Calculated properties

r2SCAN on HSE06 geometries predicts that the Zn<sub>Si</sub>–F<sub>i</sub> pair in c-elemental silicon (charge +1, spin 1, about Cs symmetry, nucleus: Si with 4 Si at 2.34 to 2.36 Å, 3.68 Å from the atom with the most spin) (remark: the ground state is unsure; not fully relaxed; sensitive to the k-mesh; the isotropic part lacks core polarization) has a ²⁹Si a<sub>iso</sub> of -8.97 MHz and a ²⁹Si anisotropic hyperfine parameter b (with A∥ = a + 2b) of -2.73 MHz.